[HSE06 + spin-orbit coupling] HfRh3B (#221), conduction electrons: Seebeck coefficient at 300 K (doping 1e+18 per cm³) = -42 μV/K
[HSE06 + spin-orbit coupling] AgCuHgSiS4 (I-4), holes: Seebeck coefficient at 300 K (doping 1e+18 per cm³) = 635 μV/K, Seebeck coefficient at 300 K (doping 1e+19 per cm³) = 439 μV/K, Seebeck coefficient at 300 K (doping 1e+20 per cm³) = 262 μV/K, Seebeck coefficient at 300 K (doping 1e+21 per cm³) = 121 μV/K
[HSE06 + spin-orbit coupling] LuCuS2 (#156), p-type carriers: Seebeck coefficient at 300 K (doping 1e+18 per cm³) = 550 μV/K, Seebeck coefficient at 300 K (doping 1e+19 per cm³) = 356 μV/K, Seebeck coefficient at 300 K (doping 1e+20 per cm³) = 187 μV/K, Seebeck coefficient at 300 K (doping 1e+21 per cm³) = 58 μV/K
[HSE06 + spin-orbit coupling] Mo2TeSe2S (P3m1), electrons: Seebeck coefficient at 300 K (doping 1e+18 per cm³) = 19 μV/K, Seebeck coefficient at 300 K (doping 1e+21 per cm³) = -6 μV/K
[HSE06 + spin-orbit coupling] Ag2S3 (Fdd2), holes: Seebeck coefficient at 300 K (doping 1e+21 per cm³) = 22 μV/K
[HSE06 + spin-orbit coupling] 4H-ZnS (P63mc), holes: Seebeck coefficient at 300 K (doping 1e+18 per cm³) = 549 μV/K, Seebeck coefficient at 300 K (doping 1e+19 per cm³) = 354 μV/K, Seebeck coefficient at 300 K (doping 1e+20 per cm³) = 178 μV/K, Seebeck coefficient at 300 K (doping 1e+21 per cm³) = 61 μV/K
[HSE06 + spin-orbit coupling] Rb2LaNb2O7Cl (P4/mmm), holes: Seebeck coefficient at 300 K (doping 1e+18 per cm³) = 721 μV/K, Seebeck coefficient at 300 K (doping 1e+19 per cm³) = 522 μV/K, Seebeck coefficient at 300 K (doping 1e+20 per cm³) = 324 μV/K, Seebeck coefficient at 300 K (doping 1e+21 per cm³) = 128 μV/K
[r²SCAN + spin-orbit coupling] LiY3Si2O8F2 (#15), p-type carriers (remark: The holes are so heavy that they may hop rather than move in bands, which the calculation assumes): Seebeck coefficient at 300 K (doping 1e+21 per cm³) = 146 μV/K
[HSE06 + spin-orbit coupling] LaNbO3(TeO3) (#2), p-type carriers: Seebeck coefficient at 300 K (doping 1e+21 per cm³) = 94 μV/K
[r²SCAN + spin-orbit coupling] K4P3 (#63), p-type carriers (remark: The undoped crystal's own electrons and holes change the coefficient by 10 μV/K or more up to 10²¹ per cm³ at 300 K, up to 10²¹ at 600 K and up to 10²¹ at 900 K, and the second set's often at heavier doping and lower temperature too. Those values, of which some even have their sign reversed, hang on the overlap, and on giving electrons and holes the same relaxation time. r2SCAN can close a real gap. HSE06 gives these bands no gap): Seebeck coefficient at 300 K (doping 1e+18 per cm³) = 2 μV/K, Seebeck coefficient at 300 K (doping 1e+19 per cm³) = 2 μV/K, Seebeck coefficient at 300 K (doping 1e+20 per cm³) = 2 μV/K
[HSE06] Y4Si2O7S3 (#141), conduction electrons: Seebeck coefficient at 300 K (doping 1e+21 per cm³) = -16 μV/K
[HSE06 + spin-orbit coupling] wadeite (K2ZrSi3O9), conduction electrons: Seebeck coefficient at 300 K (doping 1e+21 per cm³) = -45 μV/K